Relaxed structures from a DFT study of Ta on Si's site at the perfect screw dislocation in SiC (F-43m)

They can include metastable forms and reference structures, such as a clean host or a free molecule. Learned potentials proposed many of the starting structures, and made any amorphous part.

The defect in the dipole's cell (C288Si287Ta, charge -1), relaxed in r2SCAN with forces of up to 0.11 eV/Å left:
576
Lattice="16.3671 -15.1168 1.5399 15.8743 15.1168 -1.5401 0 0 12.3218" pbc="T T T"
Si 23.147 7.872 -0.736
C 10.642 7.19 -0.574
C 21.355 7.279 -0.577
Si 10.643 5.308 -0.521
Si 12.423 7.83 -0.466
Si 19.55 10.428 -0.456
C 14.234 4.704 -0.379
C 19.574 4.756 -0.422
Si 16.008 5.355 -0.371
C 16 7.242 -0.407
Si 17.778 7.89 -0.433
C 12.423 9.712 -0.441
C 17.772 9.779 -0.396
Si 14.194 10.364 -0.368
Si 14.261 2.818 -0.269
C 14.179 12.249 -0.261
Si 15.939 12.908 -0.226
C 10.921 -0.395 0.048
Si 31.342 0.302 0.01
C 15.886 14.794 -0.035
Si 4.426 0.37 0.066
Si 23.027 0.418 0.186
C 19.763 -2.817 0.31
Si 10.876 -2.283 0.296
C 4.378 2.25 0.295
Si 27.719 2.803 0.324
Si 21.54 -2.161 0.359
C 9.126 -2.991 0.525
C 25.93 2.165 0.5
Si 6.15 2.871 0.501
Si 9.093 -4.819 0.604
C 6.145 4.756 0.58
C 23.403 -5.338 0.66
Si 24.042 5.364 0.735
C 7.282 -5.361 0.846
Si 7.94 5.343 0.812
C 7.945 7.229 0.766
C 24.056 7.246 0.756
Si 25.194 -4.736 0.903
Si 9.741 7.827 0.924
C 25.182 -2.844 0.977
C 22.239 4.802 0.96
Si 20.458 7.914 0.999
C 20.458 9.803 1.04
Si 5.423 -2.135 1.145
C 8.271 -0.462 1.121
C 9.806 2.142 1.074
Si 22.188 2.941 1.093
C 11.553 4.68 1.065
Si 13.332 5.324 1.134
Si 18.679 5.383 1.126
C 13.325 7.209 1.092
C 18.677 7.271 1.093
Si 15.101 7.858 1.132
Si 11.522 10.34 1.084
C 3.652 -2.797 1.201
Si 26.96 -2.255 1.206
Si 11.576 2.793 1.178
C 16.904 4.735 1.181
C 15.095 9.744 1.164
Si 16.867 10.396 1.169
C 15.158 2.19 1.31
C 20.449 2.248 1.259
Si 16.923 2.847 1.291
C 16.845 12.283 1.278
C 26.917 -0.359 1.488
C 18.728 -0.297 1.544
Si 1.757 0.339 1.545
Si 9.948 0.265 1.462
Si 15.218 0.303 1.511
Si 20.466 0.347 1.474
C 13.466 -0.354 1.556
C 5.322 -0.255 1.574
Si 28.684 0.277 1.553
C 15.419 -12.925 1.744
Si 13.517 -2.238 1.747
Si 17.182 -12.268 1.768
C 17.077 -2.837 1.767
Si 18.844 -2.179 1.783
C 28.619 2.166 1.808
Si 3.48 2.877 1.838
C 17.159 -10.38 1.877
Si 13.587 -9.789 1.918
Si 18.935 -9.732 1.938
Si 15.35 -7.257 1.919
C 15.336 -5.371 1.882
Si 17.112 -4.721 1.88
C 11.752 -2.89 1.852
C 11.805 -10.429 1.989
C 13.571 -7.903 1.956
C 18.928 -7.845 1.965
C 20.707 -5.315 2.013
Si 11.764 -4.774 1.959
C 22.5 -2.781 2.042
Si 8.181 -2.249 2.011
Si 9.983 -7.285 2.127
Si 20.712 -7.203 2.061
C 9.984 -5.407 2.124
Si 22.502 -4.685 2.137
Si 7 0.446 2.104
C 7.056 2.309 2.094
Si 24.944 2.85 2.159
C 24.973 4.725 2.193
Si 23.148 7.891 2.35
Si 6.375 -4.692 2.45
C 8.86 4.695 2.426
C 26.114 -5.417 2.46
C 6.386 -2.791 2.541
Si 24.304 -2.238 2.547
Si 8.861 2.805 2.493
Si 21.344 5.417 2.533
C 10.643 7.193 2.507
C 21.353 7.295 2.51
Si 23.043 0.499 2.566
C 23.151 2.37 2.576
Si 10.648 5.311 2.56
Si 12.424 7.831 2.613
Si 17.776 7.889 2.649
C 12.423 9.714 2.636
Si 19.548 10.423 2.626
C 27.888 -2.893 2.729
C 14.23 4.7 2.702
C 19.57 4.767 2.663
Si 16.006 5.353 2.712
C 15.999 7.24 2.674
C 17.77 9.776 2.685
Si 14.195 10.365 2.711
Si 2.733 -2.175 2.805
Si 29.649 -2.239 2.836
C 12.479 2.158 2.784
Si 14.253 2.812 2.814
Si 19.569 2.878 2.785
C 14.181 12.25 2.817
C 17.809 2.226 2.858
Si 15.941 12.909 2.854
C 29.619 -0.352 3.035
Si 12.532 0.277 3.047
Si 17.851 0.337 3.048
C 15.892 14.796 3.048
C 10.729 -0.377 3.134
C 2.639 -0.292 3.051
C 16.109 -0.325 3.079
C 21.388 -0.255 3.052
Si 26.065 0.273 3.132
Si 31.362 0.305 3.079
Si 4.371 0.361 3.137
C 18.083 -12.891 3.286
Si 14.515 -12.299 3.32
C 14.414 -2.868 3.303
Si 16.176 -2.209 3.272
C 14.486 -10.41 3.432
Si 16.261 -9.761 3.427
C 18.015 -5.338 3.447
Si 14.439 -4.752 3.414
C 19.763 -2.799 3.388
Si 10.834 -2.253 3.377
Si 21.537 -2.131 3.449
C 4.378 2.251 3.375
Si 27.702 2.796 3.412
C 19.832 -10.357 3.486
C 16.249 -7.874 3.46
Si 12.672 -7.284 3.514
Si 18.028 -7.225 3.488
C 12.665 -5.401 3.484
Si 19.797 -4.689 3.508
C 24.371 -0.439 3.463
C 25.926 2.155 3.525
Si 10.895 -9.799 3.578
Si 21.611 -9.724 3.625
C 10.89 -7.92 3.621
C 21.61 -7.845 3.634
C 9.045 -2.819 3.601
Si 6.14 2.925 3.591
C 23.408 -5.362 3.738
Si 9.064 -4.741 3.683
C 6.141 4.783 3.667
Si 23.403 -7.244 3.79
Si 24.046 5.359 3.803
C 7.946 7.228 3.848
C 24.058 7.244 3.832
C 7.277 -5.337 3.931
Si 7.943 5.346 3.894
Si 25.221 -4.814 3.971
C 25.25 -2.981 4.036
C 22.243 4.796 4.04
Si 9.743 7.82 4.014
Si 22.246 2.918 4.131
C 11.546 4.671 4.148
Si 20.453 7.914 4.085
C 20.451 9.798 4.126
Si 5.424 -2.156 4.224
C 9.786 2.116 4.178
Si 13.328 5.32 4.216
Si 18.677 5.386 4.209
C 13.322 7.207 4.173
C 18.674 7.272 4.176
Si 15.1 7.858 4.213
C 15.094 9.745 4.245
Si 11.525 10.33 4.168
C 3.652 -2.807 4.281
Si 27.003 -2.283 4.278
C 20.479 2.257 4.319
Si 11.566 2.78 4.267
C 16.903 4.737 4.264
Si 16.868 10.398 4.25
C 15.157 2.191 4.392
Si 16.922 2.849 4.376
C 16.847 12.286 4.359
C 27.044 -0.395 4.535
Si 20.499 0.36 4.54
C 13.464 -0.357 4.607
C 5.263 -0.289 4.631
C 18.742 -0.284 4.616
Si 1.764 0.34 4.635
Si 15.213 0.303 4.577
Si 28.746 0.27 4.62
Si 6.982 0.419 4.621
Si 9.901 0.241 4.721
C 15.423 -12.924 4.821
Si 17.186 -12.268 4.847
C 17.078 -2.833 4.849
Si 13.512 -2.241 4.817
C 11.748 -2.896 4.91
Si 18.846 -2.169 4.865
C 28.631 2.158 4.879
Si 3.482 2.877 4.92
C 17.16 -10.381 4.957
Si 13.582 -9.79 5
Si 18.935 -9.734 5.018
C 13.57 -7.903 5.038
C 18.926 -7.85 5.044
Si 15.349 -7.256 5.001
C 15.335 -5.37 4.965
Si 11.762 -4.778 5.028
Si 17.112 -4.719 4.962
C 11.802 -10.431 5.069
Si 20.709 -7.214 5.139
C 20.7 -5.33 5.089
C 22.486 -2.828 5.094
Si 9.981 -7.286 5.191
C 9.981 -5.407 5.174
Si 22.491 -4.712 5.209
C 24.366 -0.457 5.173
C 7.045 2.241 5.153
Si 24.953 2.801 5.18
Si 8.174 -2.3 5.27
C 24.968 4.698 5.259
Si 23.148 7.876 5.43
Si 6.364 -4.704 5.541
Si 24.298 -2.305 5.46
C 8.851 4.69 5.507
C 26.116 -5.43 5.552
C 6.367 -2.818 5.645
C 8.264 -0.471 5.608
C 23.154 2.287 5.61
Si 8.841 2.798 5.572
Si 10.643 5.306 5.643
Si 21.351 5.41 5.605
C 10.641 7.188 5.592
C 21.354 7.288 5.591
C 19.576 4.766 5.742
Si 12.423 7.828 5.696
Si 17.776 7.893 5.731
C 12.422 9.71 5.72
Si 19.549 10.429 5.709
C 27.895 -2.91 5.812
C 14.233 4.706 5.784
Si 16.007 5.357 5.793
C 15.999 7.244 5.757
C 17.77 9.781 5.768
Si 14.193 10.363 5.794
Si 2.737 -2.169 5.887
Si 29.652 -2.246 5.919
C 12.496 2.162 5.866
C 17.824 2.227 5.937
Si 14.259 2.82 5.895
Si 19.594 2.878 5.853
C 14.18 12.247 5.901
Si 15.939 12.908 5.937
Si 26.031 0.22 6.039
C 29.631 -0.361 6.119
C 2.668 -0.285 6.14
C 21.329 -0.319 6.087
Si 12.615 0.277 6.126
Si 17.856 0.338 6.121
Si 23.023 0.463 6.098
C 15.889 14.794 6.13
C 10.921 -0.394 6.211
C 16.1 -0.321 6.16
Si 31.366 0.303 6.164
Si 4.428 0.371 6.228
C 18.087 -12.89 6.366
Si 14.519 -12.3 6.397
C 14.406 -2.863 6.384
Si 16.173 -2.207 6.352
C 14.487 -10.412 6.511
Si 16.261 -9.762 6.506
C 16.248 -7.876 6.54
C 18.013 -5.344 6.526
Si 14.434 -4.75 6.495
C 19.758 -2.817 6.464
Si 10.876 -2.282 6.459
Si 21.533 -2.17 6.509
C 4.379 2.251 6.457
Si 27.701 2.77 6.474
C 19.833 -10.356 6.567
Si 12.666 -7.283 6.595
Si 18.026 -7.228 6.568
C 12.657 -5.396 6.566
Si 19.794 -4.701 6.587
C 25.917 2.107 6.552
Si 10.886 -9.806 6.655
Si 21.61 -9.718 6.716
C 10.881 -7.914 6.701
C 21.609 -7.84 6.718
C 9.127 -2.99 6.687
Si 6.151 2.872 6.663
C 6.146 4.756 6.742
C 23.404 -5.357 6.815
Si 9.094 -4.818 6.767
Si 23.405 -7.24 6.872
Si 24.063 5.341 6.873
C 7.944 7.229 6.929
C 24.063 7.232 6.912
C 7.282 -5.357 7.011
Si 25.203 -4.77 7.037
Si 7.939 5.344 6.975
C 25.203 -2.897 7.072
C 22.257 4.788 7.11
Si 9.736 7.834 7.088
C 9.804 2.144 7.237
Si 22.277 2.92 7.201
C 11.552 4.683 7.229
Si 20.459 7.912 7.164
C 20.458 9.803 7.205
Si 11.517 10.34 7.246
Si 26.978 -2.276 7.337
Si 5.423 -2.134 7.309
C 8.27 -0.461 7.283
Si 11.575 2.795 7.341
C 16.905 4.737 7.344
Si 13.33 5.326 7.297
Si 18.68 5.384 7.287
C 13.322 7.211 7.256
C 18.677 7.273 7.256
Si 15.099 7.86 7.295
C 15.091 9.745 7.328
Si 16.864 10.397 7.333
C 3.651 -2.796 7.365
C 20.504 2.248 7.395
C 16.84 12.283 7.443
C 15.16 2.192 7.473
Si 16.926 2.848 7.453
C 26.956 -0.408 7.56
Si 9.947 0.266 7.624
Si 20.485 0.348 7.608
C 13.468 -0.353 7.721
C 5.321 -0.254 7.737
C 18.742 -0.294 7.697
Si 1.758 0.339 7.708
Si 15.22 0.305 7.677
Si 28.699 0.262 7.673
C 15.432 -12.924 7.896
Si 17.189 -12.266 7.925
C 17.081 -2.836 7.928
Si 13.517 -2.239 7.91
Si 18.851 -2.178 7.944
C 28.647 2.153 7.939
C 17.161 -10.38 8.037
C 15.335 -5.373 8.043
Si 17.112 -4.721 8.041
C 11.753 -2.891 8.015
Si 3.48 2.878 7.999
C 11.798 -10.448 8.142
Si 13.579 -9.799 8.076
Si 18.935 -9.732 8.099
C 13.568 -7.909 8.116
C 18.927 -7.847 8.125
Si 15.347 -7.259 8.079
Si 11.764 -4.776 8.12
Si 20.71 -7.207 8.221
C 20.704 -5.324 8.17
C 22.494 -2.81 8.168
Si 8.181 -2.249 8.173
Si 25.015 2.771 8.227
Si 9.984 -7.29 8.288
C 9.985 -5.41 8.286
Si 22.496 -4.696 8.288
Si 7 0.448 8.268
C 7.055 2.31 8.256
C 24.99 4.679 8.333
Si 23.075 0.467 8.52
Si 23.152 7.878 8.503
C 26.105 -5.406 8.622
Si 6.375 -4.693 8.613
Si 24.311 -2.262 8.584
C 8.859 4.699 8.589
C 6.385 -2.791 8.704
C 23.214 2.318 8.731
Si 8.86 2.807 8.655
Si 10.645 5.318 8.723
Si 21.356 5.394 8.684
C 10.638 7.205 8.672
C 21.359 7.279 8.67
C 19.578 4.758 8.819
C 15.998 7.24 8.836
Si 12.42 7.837 8.777
Si 17.775 7.889 8.81
C 12.415 9.719 8.803
C 17.769 9.776 8.847
Si 19.547 10.422 8.787
C 27.881 -2.902 8.885
C 24.453 -0.52 8.909
C 12.479 2.158 8.944
Si 19.589 2.87 8.922
C 14.23 4.701 8.864
Si 16.006 5.353 8.872
Si 14.188 10.367 8.875
Si 2.729 -2.175 8.969
Si 29.638 -2.243 8.997
C 17.824 2.223 9.011
Si 14.253 2.813 8.975
C 14.168 12.253 8.983
Si 15.931 12.91 9.019
C 29.602 -0.356 9.19
C 2.635 -0.292 9.216
C 16.122 -0.324 9.242
C 21.435 -0.252 9.169
Si 26.069 0.181 9.18
Si 12.531 0.277 9.209
Si 17.872 0.333 9.208
Si 31.349 0.303 9.239
C 15.874 14.796 9.214
C 10.729 -0.378 9.296
Si 4.368 0.361 9.301
C 18.084 -12.89 9.447
Si 16.182 -2.209 9.434
Si 14.525 -12.304 9.466
C 14.418 -2.869 9.465
C 19.781 -2.795 9.544
Si 10.833 -2.254 9.538
C 26.034 2.035 9.542
C 4.376 2.252 9.538
Si 27.741 2.762 9.536
C 14.487 -10.414 9.59
C 19.832 -10.356 9.647
Si 16.261 -9.761 9.586
C 16.249 -7.874 9.62
Si 18.029 -7.224 9.648
C 12.666 -5.404 9.645
C 18.019 -5.337 9.607
Si 14.44 -4.753 9.575
Si 21.574 -2.129 9.589
Si 10.899 -9.816 9.731
Si 12.671 -7.289 9.675
Si 19.804 -4.685 9.666
Si 21.612 -9.721 9.787
C 10.891 -7.931 9.781
C 21.611 -7.842 9.794
Si 9.064 -4.745 9.843
C 9.045 -2.822 9.763
Si 6.139 2.927 9.754
C 6.141 4.786 9.829
C 23.405 -5.353 9.897
Si 24.055 5.335 9.941
Si 23.403 -7.235 9.952
C 7.944 7.237 10.011
C 24.061 7.227 9.986
C 7.278 -5.345 10.09
Si 25.207 -4.776 10.134
Si 7.943 5.352 10.056
C 25.225 -2.934 10.181
C 22.255 4.755 10.197
Si 9.736 7.841 10.178
Si 20.455 7.907 10.241
C 9.785 2.116 10.338
Si 22.226 2.866 10.287
C 11.546 4.673 10.308
C 13.322 7.208 10.334
C 18.675 7.266 10.334
C 20.452 9.792 10.284
Si 11.515 10.342 10.337
C 3.651 -2.808 10.443
Si 26.983 -2.285 10.436
Si 5.423 -2.156 10.385
Si 11.565 2.78 10.427
C 16.905 4.733 10.422
Si 13.328 5.321 10.376
Si 18.68 5.379 10.365
Si 15.099 7.859 10.374
C 15.093 9.745 10.405
Si 16.866 10.398 10.41
C 15.16 2.19 10.548
C 20.47 2.241 10.472
Si 16.926 2.846 10.529
C 16.844 12.286 10.519
C 27.004 -0.418 10.694
Si 15.218 0.302 10.735
Si 20.551 0.354 10.691
C 13.467 -0.357 10.767
C 5.262 -0.29 10.793
C 18.778 -0.288 10.776
Si 1.753 0.339 10.799
Si 28.71 0.256 10.778
Si 6.981 0.419 10.782
Si 9.9 0.24 10.881
C 15.42 -12.925 10.98
Si 17.183 -12.268 11.008
C 17.087 -2.832 11.01
Si 13.514 -2.242 10.977
Si 18.86 -2.173 11.022
C 28.626 2.153 11.046
C 17.16 -10.381 11.117
C 15.338 -5.371 11.125
Si 17.116 -4.719 11.122
C 11.749 -2.898 11.071
Si 3.478 2.878 11.083
C 11.803 -10.451 11.226
Si 13.582 -9.797 11.158
Si 18.935 -9.732 11.179
C 13.571 -7.907 11.199
C 18.929 -7.847 11.205
Si 15.35 -7.258 11.161
Si 11.762 -4.78 11.188
Ta 24.882 2.67 11.249
Si 9.984 -7.293 11.348
Si 20.713 -7.205 11.3
C 9.981 -5.412 11.334
C 20.707 -5.319 11.251
C 22.495 -2.793 11.255
C 7.044 2.241 11.314
Si 22.5 -4.684 11.368
Si 8.174 -2.301 11.429
C 24.975 4.737 11.448
Si 24.299 -2.205 11.623
C 26.101 -5.397 11.724
Si 6.365 -4.709 11.699
Si 8.84 2.799 11.732
C 8.851 4.691 11.666
C 6.367 -2.821 11.804
C 8.263 -0.472 11.768
Si 21.349 5.4 11.761
C 24.422 -0.418 11.854
C 22.99 2.222 11.893
C 27.875 -2.898 11.99
Si 2.735 -2.169 12.047
C 12.497 2.16 12.024
Si 19.581 2.868 12.015
Si 29.633 -2.243 12.088
C 17.816 2.221 12.092
C 29.593 -0.357 12.297
C 2.665 -0.285 12.299
C 16.106 -0.323 12.316
C 21.344 -0.313 12.299
Si 26.035 0.191 12.253
Si 12.615 0.276 12.284
Si 17.865 0.332 12.277
C 18.08 -12.89 12.53
C 14.408 -2.863 12.544
Si 16.176 -2.208 12.511
Si 14.516 -12.304 12.56
C 14.486 -10.414 12.673
C 19.832 -10.354 12.729
Si 16.261 -9.762 12.667
C 16.249 -7.876 12.701
Si 18.028 -7.227 12.729
C 12.659 -5.394 12.726
C 18.015 -5.343 12.688
Si 14.436 -4.749 12.655
Si 19.797 -4.697 12.748
Si 10.906 -9.801 12.814
Si 12.671 -7.28 12.755
Si 21.61 -9.714 12.877
C 10.887 -7.91 12.861
C 21.611 -7.834 12.879
Si 23.405 -7.227 13.034
